Computed values

* substrate-free HfO₂ film 6 cation layers thick, cut parallel to the (1̄11) plane of the monoclinic P21/c crystal, bare, doped with 1 Mg for Hf and 1 O vacancy per 44 Å² cell, dopants in the second cation layer: PBEsol on r2SCAN+rVV10 geometries (remark: the same calculation in r2SCAN+rVV10 missed its lab check) segregation energy from the film's middle (negative if favorable) -0.272 eV per Mg
* a free-standing (10-10) film of 8 cation layers cut from α (corundum, R-3c) Al2O3, indexed on a 4.8 × 4.8 × 13.0 Å cell, 2×1 cell, bare, doped with 2 Mg for Al and 1 O vacancy per 123 Å² cell, dopants in the outermost cation layer: r2SCAN+rVV10 (remark: this method missed its lab check) segregation energy from the film's middle (negative if favorable) -0.697 eV per Mg